Simulation summary

transition-state theory on optB88-vdW//r2SCAN+rVV10 gives the reaction [C4H9S]* + HfCp(NMe2)3 → NMe2* + [C4H9S]Hf(C5H5)(NMe2)2* (HfCp(NMe2)3 = (cyclopentadienyl)tris(dimethylamido)hafnium) at a full inhibitor layer of diethyl sulfide (bound by Et2S → C4H9S* + ½ H2; 2.7 per nm²) on clean (111) facet of Cu (10 Pa gas pressure, 1.48 nm² cell) (remark: not checked against measurements; an unconfirmed saddle; with estimated vibrations) a log k (base 10, k in s⁻¹) for the surface reaction from the adsorbed state at 250 °C of -7.0.
transition-state theory on HSE06-D3(BJ)//r2SCAN+rVV10 predicts that the reaction N-H* + Hf(NMe2)4 → N-Hf(NMe2)3* + HNMe2 (Hf(NMe2)4 = tetrakis(dimethylamido)hafnium) at a full inhibitor layer of bis(dimethylamino)dimethylsilane (bound by SiMe2(NMe2)2 + H* → SiC4H12N* + C2H7N; 2.0 per nm²) on β-Si3N4(0001) slab carrying 6.0 OH and 6.0 NH surface groups per nm² (10 Pa gas pressure, 1.50 nm² cell) (remark: not checked against measurements; a surface atom is drawn up, over an unknown barrier; from a constrained structure, not a true saddle; other bonds change too; the slab has a lower form; with estimated vibrations) has a log k (base 10, k in s⁻¹) for the surface reaction from the adsorbed state at 250 °C of -39.4.
transition-state theory on rev-vdW-DF2//r2SCAN+rVV10 predicts that the reaction O-H* + Ru(dmbd)(CO)3 → O-Ru(CO)3(dmbd·H)* (Ru(dmbd)(CO)3 = tricarbonyl(2,3-dimethylbutadiene)ruthenium) at a full inhibitor layer of acetic acid (bound by AcOH + OH* → C2H3O2* + H2O; 3.4 per nm²) on amorphous SiO2 surface bearing 4.1 OH groups per nm² (10 Pa gas pressure, 1.45 nm² cell) (remark: not checked against measurements; one patch of a glass that a learned potential made; the slab has a lower form; with estimated vibrations) has a log k (base 10, k in s⁻¹) for the surface reaction from the adsorbed state at 250 °C of -12.3.
transition-state theory on optB88-vdW//r2SCAN+rVV10 gives the reaction MoOCl4 → MoCl4* + O* at a full inhibitor layer of butylphosphonic acid (bound by BuPO3H2 → PC4H10O3* + ½ H2; 5.9 per nm²) on clean (110) facet of Mo (10 Pa gas pressure, 1.54 nm² cell) (remark: not checked against measurements; each molecule is taken to wait as the bound ion; from a constrained structure, not a true saddle; its electronic state is in doubt; other bonds change too; the adsorbed precursor is ionized, so this holds only at about one per cell; the inhibitors move aside, over an unknown barrier; the top may be a constrained point on the way into the layer; with estimated vibrations) a log k (base 10, k in s⁻¹) for the surface reaction from the adsorbed state at 400 °C of -54.6.
transition-state theory on optB88-vdW//r2SCAN+rVV10 predicts that the reaction Hf(OtBu)4 → Hf(OtBu)3* + OtBu* (Hf(OtBu)4 = tetrakis(tert-butoxo)hafnium) at a full inhibitor layer of 3-hexyne (bound by hexyne → C6H9* + ½ H2; 3.4 per nm²) on clean (110) facet of W (10 Pa gas pressure, 1.48 nm² cell) (remark: not checked against measurements; a surface atom is drawn up, over an unknown barrier; from a constrained structure, not a true saddle; with estimated vibrations) has a log k (base 10, k in s⁻¹) for the surface reaction from the adsorbed state at 250 °C of -40.2.
transition-state theory on HSE06-D3(BJ)//r2SCAN+rVV10 gives the reaction OH* + BuSH → SBu* + H2O (BuSH = butanethiol) on amorphous MoO3, OH coverage 4.1 nm⁻² (native MoOx model) (10 Pa gas pressure, 1.46 nm² cell) (remark: r2SCAN+rVV10 missed its lab check on sticking probabilities; one patch of a glass that a learned potential made; with estimated vibrations) a log k (base 10, k in s⁻¹) for the surface reaction from the adsorbed state at 250 °C of 5.5.
transition-state theory on rev-vdW-DF2//r2SCAN+rVV10 gives the reaction Ru(C6H6)(chd) → Ru(chd)* + C6H6* (Ru(C6H6)(chd) = (benzene)(1,3-cyclohexadiene)ruthenium) at a full inhibitor layer of butanethiol (bound by BuSH → C4H9S* + ½ H2; 5.7 per nm²), less one molecule per cell, on clean (0001) facet of Ru (10 Pa gas pressure, 1.57 nm² cell) (remark: not checked against measurements; a structure isn't fully relaxed; an upper limit; from a constrained structure, not a true saddle; the true top may be higher; with estimated vibrations) a log k (base 10, k in s⁻¹) for the surface reaction from the adsorbed state at 250 °C of -7.8.
transition-state theory on optB88-vdW//r2SCAN+rVV10 gives the reaction Ru(dmbd)(CO)3 → Ru(CO)3* + dmbd* (Ru(dmbd)(CO)3 = tricarbonyl(2,3-dimethylbutadiene)ruthenium) at a full inhibitor layer of butanal (bound by butanal → C4H7O* + ½ H2; 5.6 per nm²), less one molecule per cell, on clean (100)-oriented TiN surface (10 Pa gas pressure, 1.78 nm² cell) (remark: not checked against measurements; from a constrained structure, not a true saddle; its electronic state is in doubt; the inhibitors move aside, over an unknown barrier; with estimated vibrations) a log k (base 10, k in s⁻¹) for the surface reaction from the adsorbed state at 250 °C of -27.9.
transition-state theory on HSE06-D3(BJ)//r2SCAN+rVV10 predicts that the reaction O-[C4H12NSi]* + Hf(NEtMe)4 → O-Hf(NEtMe)3* + [C4H12NSi]NEtMe (Hf(NEtMe)4 = tetrakis(ethylmethylamido)hafnium) at a full inhibitor layer of bis(dimethylamino)dimethylsilane (bound by SiMe2(NMe2)2 + H* → SiC4H12N* + C2H7N; 1.7 per nm²) on amorphous HfO2 surface bearing 6.7 OH groups per nm² (10 Pa gas pressure, 1.19 nm² cell) (remark: not checked against measurements; a higher saddle may lie on the way; from a constrained structure, not a true saddle; one patch of a glass that a learned potential made; other bonds change too; the true top may be higher; with estimated vibrations) has a log k (base 10, k in s⁻¹) for the surface reaction from the adsorbed state at 250 °C of -8.8.
transition-state theory on optB88-vdW//r2SCAN+rVV10 gives the reaction HfCp(OMe)3 → Hf(C5H5)(OMe)2* + OMe* (with one of the surface's OH pulled off it and onto the Hf, so that the unit has no bond to the surface; HfCp(OMe)3 = (cyclopentadienyl)trimethoxohafnium) on Cu2O(100) with 5.6 bridging OH per nm² (a model of copper's native oxide) (1.43 nm² cell, gas at 10 Pa) (remark: r2SCAN+rVV10 missed its lab check on sticking probabilities; with estimated vibrations) a log k (base 10, k in s⁻¹) for the surface reaction from the adsorbed state at 250 °C of 8.8.
transition-state theory on optB88-vdW//r2SCAN+rVV10 gives the reaction MoCl5 → MoCl4* + Cl* at a full inhibitor layer of ethanol (bound by EtOH + OH* → C2H5O* + H2O; 4.7 per nm²), less one molecule per cell, on amorphous Ta2O5 surface bearing 4.7 OH groups per nm² (10 Pa gas pressure, 1.27 nm² cell) (remark: not checked against measurements; from a constrained structure, not a true saddle; one patch of a glass that a learned potential made; the slab has a lower form; with estimated vibrations) a log k (base 10, k in s⁻¹) for the surface reaction from the adsorbed state at 400 °C of 4.2.
transition-state theory on HSE06-D3(BJ)//r2SCAN+rVV10 predicts that the reaction O-H* + WF6 → O-WF5* + HF at a full inhibitor layer of bis(dimethylamino)dimethylsilane (bound by SiMe2(NMe2)2 + H* → SiC4H12N* + C2H7N; 1.8 per nm²) on amorphous Al2O3 surface bearing 7.2 OH groups per nm² (10 Pa gas pressure, 1.11 nm² cell) (remark: not checked against measurements; from a constrained structure, not a true saddle; one patch of a glass that a learned potential made; the slab has a lower form; the top may be a constrained point on the way into the layer; with estimated vibrations) has a log k (base 10, k in s⁻¹) for the surface reaction from the adsorbed state at 400 °C of 8.3.